First-principles data

hydroxylated m-ZrO₂(-111), 2.3 terminal OH, 2.3 bridging OH and 2.3 H₂O nm⁻², etch step *Zr + *OH + HF(g) + H2O(g) → *Zr-F + H2O(g) + H2O(g) (HF turning OH into H2O, with H2O as the proton's relay), 1.33 nm² cell by RPBE//r2SCAN+rVV10 (remark: not checked against measurements) → simultaneous adsorption energy of both reactant molecules (below zero when bound) -0.73 eV, E(separated products) − E(separated reactants) -0.45 eV, reaction energy ΔE at the most favourable site found (isolated reactants to isolated products) -0.57 eV, ΔE (separated reactants → adsorbed products) -1.16 eV
SiO₂ (amorphous) with 2.1 × 10¹⁴ OSiMe3/cm² and 2.1 × 10¹⁴ OH/cm², etch step (*O)3Si(OH) + HF(g) + H2O(g) → (*O)2SiF(OH) + *OH + H2O(g) (HF breaking the Si-O back bond, with H2O as the proton's relay), at the Si that starts bonded to O at 1.60, O at 1.61, O at 1.62 and O at 1.65 Å, whose 1.61 Å bond breaks, 1.45 nm² cell by HSE06-D3(BJ)//r2SCAN+rVV10 (remark: not checked against measurements; one patch of a glass that a learned potential made; one site of one small amorphous model) → simultaneous adsorption energy of both reactant molecules (below zero when bound) -1.11 eV, E(separated products) − E(separated reactants) 0.86 eV, reaction energy ΔE at the most favourable site found (isolated reactants to isolated products) -0.87 eV
hydrogen-terminated germanium (111) with one Ge-H bond per top-layer atom, etch step (*Ge)Ge(OH)3 + H2O(g) + NH3(g) → *GeH + Ge(OH)4(g) + NH3(g) (H2O breaking the last Ge-Ge back bond, with NH3 as the proton's relay; once the site has reacted with 2 H2O), 1.25 nm² cell by r2SCAN+rVV10 (remark: not checked against measurements) → simultaneous adsorption energy of both reactant molecules (below zero when bound) -1.01 eV
NH₂/NH-terminated β-Si₃N₄(0001) (6.0 NH₂/nm², 6.0 NH/nm²), etch step (*N)2(*NH)SiCl + HF(g) + H2O(g) → (*N)2SiClF···*NH2 + H2O(g) (HF adding across the Si-N back bond (to *NH), with H2O as the proton's relay), 1.50 nm² cell by HSE06-D3(BJ)//r2SCAN+rVV10 with a ωB97M-V cluster correction (remark: not checked against measurements) → simultaneous adsorption energy of both reactant molecules (below zero when bound) -1.34 eV, ΔE (separated reactants → adsorbed products) 0.14 eV
Si₀.₅Ge₀.₅(100) with coadsorbed OH (on every dimer Si) and H (on every dimer Ge) in an alternating-side pattern along the row, etch step (*Ge)2(*GeH)Si(OH) + HF(g) + HF(g) → (*Ge)(*GeH)SiF(OH) + *GeH + HF(g) (HF breaking the Si-Ge back bond, with a second HF as the proton's relay), at the Si that starts bonded to O at 1.66, Ge at 2.39, Ge at 2.39 and Ge at 2.46 Å, whose 2.39 Å bond breaks, 1.22 nm² cell by r2SCAN+rVV10 (remark: not checked against measurements; one random arrangement of the alloy) → simultaneous adsorption energy of both reactant molecules (below zero when bound) -1.43 eV, E(separated products) − E(separated reactants) -0.74 eV, reaction energy ΔE at the most favourable site found (isolated reactants to isolated products) -0.90 eV, ΔE (separated reactants → adsorbed products) -1.12 eV
fluorinated TiO₂(101) (anatase) bearing 5.2 terminal F/nm² and 5.2 bridging F/nm², etch step *TiF + *O + HF(g) + HF(g) → *TiF-F + *O-H + HF(g), where F is shared with Ti (HF splitting its H-F bond over TiF and O, with a second HF as the proton's relay), at a site with one Ti that starts bonded to O at 1.86, O at 1.93, O at 1.93, O at 1.96, O at 2.00 and F at 1.98 Å, 1.16 nm² cell by RPBE//r2SCAN+rVV10 (remark: not checked against measurements) → simultaneous adsorption energy of both reactant molecules (below zero when bound) -0.12 eV, E(separated products) − E(separated reactants) 1.28 eV, ΔE (separated reactants → adsorbed products) 1.29 eV, E_des of the gaseous product 0.00 eV
OH/H₂O-terminated GaN(0001) (3:1 ratio, one ligand on every top Ga), etch step *Ga + *OH + HF(g) + NH3(g) → *Ga-F + H2O(g) + NH3(g) (HF turning OH into H2O, with NH3 as the proton's relay), 1.05 nm² cell by ωB97M-V//r2SCAN+rVV10 (remark: not checked against measurements; the polar slab has an unscreened field; the surface is metastable, as it has a lower form) → joint adsorption energy of both molecules prior to reaction, with negative values for bound states -1.06 eV, E_rxn, isolated reactants to isolated products -0.24 eV, ΔE_rxn (separated reactants → separated products, most favourable site found) -0.31 eV, ΔE_rxn (separated reactants → adsorbed products, before desorption) -1.24 eV, desorption energy of the two gaseous products together 0.99 eV
NH₂/OH/NH-terminated a-Si₂N₂O (1.7, 3.4 and 3.4 groups/nm², respectively), etch step (*N)(*O)2Si(NH2) + HF(g) + H2O(g) → (*O)2SiF(NH2) + *NH + H2O(g) (HF breaking the Si-N back bond, with H2O as the proton's relay), at the Si that starts bonded to O at 1.63, O at 1.64, N at 1.71 and N at 1.72 Å, whose 1.72 Å bond breaks, 1.18 nm² cell by HSE06-D3(BJ)//r2SCAN+rVV10 (remark: not checked against measurements; one patch of a glass that a learned potential made; one site of one small amorphous model; the surface is metastable, as it has a lower form) → simultaneous adsorption energy of both reactant molecules (below zero when bound) -1.58 eV
hydrogen-terminated 4H-SiC(0001) with one Si-H bond per top-layer Si atom, etch step (*C)SiF3 + HF(g) + H2O(g) → *CH + H2O(g) + SiF4(g) (HF breaking the last Si-C back bond, with H2O as the proton's relay; once the site has reacted with 2 HF), 0.98 nm² cell by RPBE//r2SCAN+rVV10 (remark: not checked against measurements; on the hexagonally stacked one of this polytype's two terraces) → simultaneous adsorption energy of both reactant molecules (below zero when bound) -0.31 eV